Calculated properties

Task: estimate the RPBE//rev-vdW-DF2 result for SiH2Cl2* dissociation to SiH2Cl* + Cl* on the (100) face of Ni-terminated δ-Ni2Si, axes chosen so that b < a < c, carrying 13.4 Si per nm² (1.05 nm² cell) (remark: the surface itself rearranges; the reactant is unbound in this method, so this means little).
Answer: forward activation barrier from the adsorbed reactant 0.44 eV

Q: What does RPBE on rescaled r²SCAN geometries give for the bromine interstitial in Al (Fm-3m) (under 1 bar of Br2, if no compound forms) (remark: not checked against measurements; the small cell strains the interstitial, raising its energy)?
A: The log₁₀ solubility of Br (Br/host atomic ratio) at 100 °C is -65.7, the log₁₀ solubility of Br (Br/host atomic ratio) at 400 °C is -38.4 and the log₁₀ solubility of Br (Br/host atomic ratio) at 800 °C is -25.7.

Q: What does HSE06 ΔSCF give for an Al atom (bonded to 4 O at 1.72 to 1.77 Å; 2.0 Å from the defect's centre; 1.1 Å into the amorphous Al2O3 from the interface) at an O vacancy (charge +2; 0.5 Å into the amorphous Al2O3 from the interface) in a stack of a-ZrO2 on a-Al2O3 (remark: atoms' shifts narrowly missed their lab check; one small model of the interface; includes a wider rearrangement of the stack; the frozen core made Al's shifts 12% off in test molecules)?
A: The Al 2p core-level shift with respect to the mean binding energy in the interior of a-Al2O3 without the defect is 0.06 eV.

Q: What does RPBE on rescaled r²SCAN geometries give for a free-standing (101) slab, 2.96 nm thick, of Pt2Si (I4/mmm) (27 atomic layers, both faces Pt-terminated and cut 0.82 Å above the next Si layer) (remark: this method missed its lab check on elements' work functions)?
A: The work function is 4.84 eV.

Task: estimate the optB88-vdW//rev-vdW-DF2 result for the reaction AlCpI* → Al(Cp)* + I* on Al-terminated NiAl(100) (remark: this method puts whole depositions too far uphill; an adsorbate's ring lies on the surface, and has nearly left its metal).
Answer: surface reaction energy ΔE, each adsorbate in its own cell -0.24 eV

Q: What does LAK on r²SCAN geometries give for an O atom (bonded to 1 In and 2 Ga; 2.98 Å from the defect) at an O vacancy (charge +2; the missing O was bonded to 2 In and 1 Ga; nearest metals Ga at 2.1 Å, In at 2.2 Å, In at 2.4 Å, Ga at 2.9 Å and Ga at 3.4 Å) in amorphous indium gallium oxide with an atomic In:Ga ratio of 1:2 (remark: such values missed their lab check; a learned potential made the glass)?
A: The nuclear quadrupole coupling constant C_Q of ¹⁷O is 5.82 MHz.

Q: What does ωB97M-V/SMD//B3LYP-D4 give for the third transition state in the aqueous cleavage of the Si-Sb bond of Si(OH)3-SbH2 (a cluster model of antimony-doped silicon) by HF (3 further explicit waters, etchant at 1 mol/L, associative path; at this point: H transfer)?
A: The intrinsic atomic orbital (IAO) charge on the Si center is 2.01 e and the q_IAO(leaving Sb) is -0.31 e.

Q: What does PW6B95-D3(BJ)//ωB97X-D3(BJ) give for the reactant complex of the gas-phase protolysis Al(C2H5)(OH)2 + H2O → Al(OH)3 + C2H6 (singlet) (remark: not checked against measurements)?
A: The relative enthalpy at 298 K (vs. separated reactants) is -77.1 kJ mol⁻¹.

Task: estimate the HISS result for the hydrogen interstitial paired with a substitutional sulfur impurity at the oxygen site in α-quartz SiO2 (net spin 1 μB at charge 0 and 0 μB at charge -1, in a metastable form at charge 0) (remark: one charge is never the lowest (negative U); one vibration describes it poorly; such values missed their lab check).
Answer: dimensionless Huang–Rhys coupling constant S for the defect relaxing in charge state 0 from its charge -1 geometry 55, effective phonon frequency ħΩ for charge state 0 in the 0/-1 configuration coordinate diagram 22 meV, dimensionless Huang–Rhys coupling constant S for the defect relaxing in charge state -1 from its charge 0 geometry 50, effective phonon frequency ħΩ for charge state -1 in the 0/-1 configuration coordinate diagram 21 meV, free-to-bound emission linewidth at 0 K (electron capture in charge state 0) 0.53 eV and emission linewidth at 0 K for hole capture by the -1 charge state 0.55 eV

Task: estimate the PW6B95-D3(BJ)//ωB97X-D3(BJ) result for the gas-phase oxidative addition Ru(C2H5)Cp(CO) + PH3 → RuH(C2H5)(PH2)Cp(CO) (remark: the same calculation in ωB97M-V missed its lab check on activation energies).
Answer: ΔH‡ (298 K, singlet path, vs. separated reactants) 3.1 kJ mol⁻¹

Q: What does PBEsol ΔSCF on r²SCAN+rVV10 geometries give for a surface Mg atom (bonded to 5 O; 2.2 Å below the adsorbate-free surface's top heavy atom) beside intact adsorbed TaCl5 on bare MgO(100) (coverage 0.71 per nm²) (remark: its lab check passed, but had no case like this; its calibration, in a metal, may not carry over; a bond of the surface opens)?
A: The Mg 2p3/2 binding energy (referenced to the vacuum level of the adsorbate-free surface, calibrated to one measured line) is 53.40 eV.

Task: estimate the ωB97M-V/SMD//B3LYP-D4 result for the wet-etch cleavage of the Si–O linkage of the Si cluster SiH(SiH3)2–OH by water in aqueous medium (3 further explicit waters, in pure water, associative path) (remark: this method missed its lab check; in ωB97M-V/SMD it lies below a neighboring minimum, so is no barrier from that side).
Answer: Gibbs free energy of the first transition state (Si-O bond formation and 2 H transfers) relative to the separated reactants at 25 °C 90.8 kJ mol⁻¹ and relative free energy of the second transition structure (H transfer) at 25 °C, with the sum of the isolated reactants set to zero 90.2 kJ mol⁻¹

Task: estimate the GGA-PBEsol result for polar orthorhombic (Pca21) HfO2 with Y on 6.25% of the cation sites and compensating vacancies on 1.56% of the O sites (clamped to the polar phase's (111) plane at 0% biaxial strain, in its own lowest orientation, one quasi-random Hf30Y2O63 cell) (remark: not checked against measurements).
Answer: shortest pseudocubic lattice parameter 5.034 Å, intermediate edge length of the pseudocubic cell 5.077 Å and largest pseudocubic lattice parameter 5.236 Å

Task: estimate the r²SCAN+rVV10 result for a free-standing (-111) film of 6 cation layers cut from monoclinic (P21/c) ZrO2 (with 2 H2O taken up on each face, doped with 2 Gd for Zr and 1 O vacancy per 44 Å² cell, dopants in the outermost cation layer) (remark: not checked against measurements; sensitive to the arrangement of H; the k-mesh can miss a band edge; 4f levels left out).
Answer: ionization energy of the surface near the dopants 5.16 eV, IE (face away from the dopants) 6.63 eV, electron affinity χ on the dopant side 0.95 eV, depth of the conduction band minimum below the vacuum level of the far face 2.41 eV and calculated VBM–CBM gap (counting any surface states) 4.22 eV

Q: What does binary-encounter-Bethe (BEB) theory on Hartree-Fock orbitals with an ωB97M-V threshold give for gaseous AlH(nBu) (name: butylhydridoaluminium) (remark: this method missed its lab check)?
A: The maximum total electron-impact ionization cross section is 14.7 Å².

Task: estimate the r²SCAN result for an In atom (bonded to 5 O; 2.61 Å from the defect) at an O vacancy holding two H (charge +2; as one H on metal and a hydroxyl; the missing O was bonded to 3 Ga; nearest metals Ga at 1.9 Å, Ga at 1.9 Å, Ga at 3.1 Å, Ga at 3.8 Å and Ga at 3.9 Å) in amorphous indium gallium oxide with an atomic In:Ga ratio of 1:5 (remark: not checked against measurements; a learned potential made the glass; without the cell's charged background, about 0.2 eV higher per unit of positive charge; with the core hole its sign may differ).
Answer: In 1s XPS binding energy shift (initial-state approximation) referenced to the mean of all In sites in the defect-free film 0.71 eV and initial-state In 1s core-level shift (CLS) from the same atom's binding energy in the pristine structure 0.24 eV

Task: estimate the rev-vdW-DF2 result for the reaction cyclo[C(CH3)(SiCl)CHCHCHCH]* → (MeCp)* + SiCl* on Si-terminated ZrSi2(021) (axes c < a < b) (remark: not checked against measurements).
Answer: surface reaction energy ΔE, each adsorbate in its own cell -0.81 eV

Q: What does r²SCAN ΔSCF on r²SCAN+rVV10 geometries give for an N atom (in C12H29N3Ta; bonded to 2 C and Ta; one of 2 alike) of the adsorbed product of the step O-H* + Ta(NtBu)(NEt2)3 → O-Ta(NtBu)(NEt2)2* + HNEt2 on hydroxyl-terminated hexagonal La2O3(0001) with a surface OH density of 10.0 nm⁻² (coverage 0.83 per nm²) (remark: not checked against measurements; one of several forms of this termination; the surface is metastable, as it has a lower form; the product may have lower forms; a little less sure, as it converged slowly)?
A: The N 1s chemical shift referenced to N bonded to 2 C and Ta in gaseous tert-butylimidotris(diethylamido)tantalum is -1.58 eV and the final-state (screening) part of the N 1s shift (relative to N bonded to 2 C and Ta in gaseous Ta(NtBu)(NEt2)3) is -0.81 eV.

Task: estimate the TASK result for substitutional indium (In_Si) near the interface in an amorphous SiO2-on-InGaZnO4 stack, both layers amorphous (2.1 Å into the amorphous SiO2 from interface 1, at a site bonded to 4 O) (remark: one site in one model; a metastable level in HSE06; includes a wider rearrangement of the stack; the same calculation in HSE06 missed its lab check).
Answer: 0/-1 trap level above the valence band edge of amorphous InGaZnO4 0.40 eV

Q: What does r²SCAN on HSE06 geometries give for Si on B's site next to a vacancy of B in BN (F-43m) (charge -1, spin 1/2, about Cs symmetry, nucleus: B with 4 N at 1.52 to 1.59 Å, 1.52 Å from the atom with the most spin)?
A: The ¹¹B quadrupolar coupling constant CQ is 0.52 MHz and the atomic spin population (Voronoi partitioning) is -0.010 electrons.

Task: estimate the HSE06 on r²SCAN geometries result for a Zn atom (bonded to 4 O; 3.53 Å from the defect) at an O vacancy holding one H (charge +1; as H on metal; the missing O was bonded to 3 In; nearest metals In at 1.7 Å, In at 2.0 Å, In at 3.3 Å, Zn at 3.5 Å and In at 3.6 Å) in amorphous indium zinc oxide with an atomic In:Zn ratio of 2:1 (remark: such values missed their lab check; a learned potential made the glass; includes a lasting rearrangement of the glass).
Answer: C_Q(⁶⁷Zn) 7.0 MHz

Q: What does HSE06 on r²SCAN geometries give for an O atom (bonded to 2 In and 2 Zn; 3.69 Å from the defect) at an O vacancy holding one H (charge -1; as H on metal; the missing O was bonded to 1 In and 3 Zn; nearest metals In at 1.7 Å, Zn at 1.9 Å, Zn at 2.0 Å, Zn at 2.2 Å and Zn at 3.1 Å) in amorphous indium zinc oxide with an atomic In:Zn ratio of 1:3 (remark: such values missed their lab check; a learned potential made the glass; it may ionize in a larger cell; metals trap two of the electrons, and in HSE06 such forms are almost never as stable as charge +1)?
A: The nuclear quadrupole coupling constant C_Q of ¹⁷O is 2.94 MHz.

Task: estimate the PBEsol ΔSCF on r²SCAN+rVV10 geometries result for a Ga atom (in C2H6Ga; bonded to 2 C, and to 2 O of the surface) of reacted GaMe3 (split into C2H6Ga (on O) and CH3O (with O from the slab, with no bond to the surface)) on bare Cu2O(111) (coverage 0.81 per nm²) (remark: its lab check passed, but had no case like this; another termination may be more stable; the surface is metastable, as it has a lower form; includes a rearrangement of the slab; its calibration, in a metal, may not carry over; other products may be lower).
Answer: Ga 2p3/2 binding energy (referenced to the vacuum level of the adsorbate-free surface, calibrated to one measured line) 1121.86 eV

Task: estimate the r²SCAN+rVV10 result for an S vacancy with added NH near the interface of amorphous HfO2 on monolayer WS2 (1.5 Å into the monolayer WS2 from interface 1) (remark: one site in one model; shallow levels aren't counted; the passivant doesn't stay bonded at the defect; includes a wider rearrangement of the stack).
Answer: ground-state charge for an electron chemical potential at the VBM of monolayer WS2 1 e and equilibrium charge state (EF at the 1L-WS2 CBM) 0.00 e

Task: estimate the ωB97M-V//ωB97X-D3(BJ) result for the gas-phase dissociative ionization e⁻ + FeCpMe(CO)2 → FeMe(CO)2 + Cp⁺ + 2 e⁻ (remark: not checked against measurements; the double hybrid and the other functionals disagree; a ground state's spin is unsure).
Answer: 0 K thermochemical threshold energy 11.75 eV

Task: estimate the HSE06 ΔSCF on r²SCAN geometries result for an O atom (neighbours Ga at 1.89 Å (which has 4 O), Ga at 1.90 Å (4 O), Ga at 2.00 Å (5 O)) in amorphous gallium zinc oxide with an atomic Ga:Zn ratio of 2:1 (defect-free, quenched sample 7) (remark: not checked against measurements; a learned potential made the glass).
Answer: O 1s core-level binding energy shift relative to the O average in the defect-free film 0.75 eV

Task: estimate the r²SCAN result for Pd on Y's site in YAG (Y3Al5O12) (Ia-3d).
Answer: Bader charge on Pd for defect charge state q = +2 1.43 e, Bader charge on Pd for defect charge state q = 0 1.24 e, Bader charge on Pd for defect charge state q = -2 0.55 e and Bader charge on Pd for defect charge state q = -3 0.02 e

Q: What does r²SCAN ΔSCF on r²SCAN+rVV10 geometries give for a C atom (in a molecule with no bond to the surface; bonded to 3 H and C; one of 2 alike) of intact adsorbed tricarbonyl(2,3-dimethylbutadiene)ruthenium on amorphous Al2O3 with 7.2 OH per nm² (coverage 0.90 per nm²) (remark: not checked against measurements; one small patch, and a learned potential made the glass; the surface is metastable, as it has a lower form)?
A: The core-level C 1s binding-energy shift (relative to C bonded to 3 H and C in gaseous Ru(dmbd)(CO)3) is -0.58 eV, the initial-state part of the C 1s shift (relative to C bonded to 3 H and C in gaseous Ru(dmbd)(CO)3) is 0.07 eV and the final-state (screening) part of the C 1s shift (relative to C bonded to 3 H and C in gaseous Ru(dmbd)(CO)3) is -0.65 eV.

Q: What does r²SCAN molecular dynamics give for the Ga PKA in GaSb (F-43m) (bonded to 4 Sb, 144-atom cell at 0 K, kicked along [0.34 0.92 -1], 49° from pointing at a bonded neighbour, on a line that passes 1.1 Å from the Ga atom 4.2 Å ahead, one trajectory after a recoil of 6.91 eV)?
A: The number of gallium vacancies remaining is 1, the number of antimony vacancies remaining is 0.00, the number of displaced atoms remaining (interstitial, off-site or antisite) is 1, the number of replacement atoms (excluding antisites) is 0.00 and the final displacement of the primary knock-on atom is 5.2 Å.

Q: What does r²SCAN+rVV10 give for a (0001)-cut slab of B4 (wurtzite, P63mc) ZnO with 7 cationic layers and vacuum on both sides (2×2 cell, with 2 × (OH⁻ added on the positive face and H⁺ added on the negative face), doped with 1 Be for Zn per 36 Å² cell, dopants in the outermost cation layer at the polarization's negative face) (remark: this method missed its lab check)?
A: The segregation energy per Be atom from the film center, negative if favored is -0.350 eV per Be.

Q: What does rev-vdW-DF2//r²SCAN+rVV10 give for the reaction O-Si(OEt)3* + H2O → O-Si(OH)(OEt)2* + EtOH (co-reactant's ligand exchange; following O-H* + Si(OEt)4 → O-Si(OEt)3* + EtOH; the grafted Si is bonded to two O of the surface) on hydroxylated (-111) surface of monoclinic HfO2, bearing 2.3 terminal and 2.3 bridging OH groups per square nanometre (1.31 nm² cell) (remark: r2SCAN+rVV10 missed its lab check on barriers; a higher saddle may lie on the way; other bonds change too; the barrier may be largely the molecule's release from another site)?
A: The reverse activation energy from the adsorbed products is 0.49 eV.

Task: estimate the r²SCAN+rVV10//rev-vdW-DF2 result for the reaction Cu(hfac)2* → Cu(hfac)* + hfac* on Al-terminated θ-CuAl2(001) precovered with 10.9 H per nm² (1.83 nm² cell, hfac: hexafluoroacetylacetonate) (remark: the same calculation in rev-vdW-DF2 missed its lab check on clean surfaces' barriers; the surface itself rearranges; the layer rearranges into a higher form than its reference, and a lower one may exist; it may split as it lands; the saddle has no imaginary mode on a rigid slab).
Answer: forward activation barrier from the adsorbed reactant 0.11 eV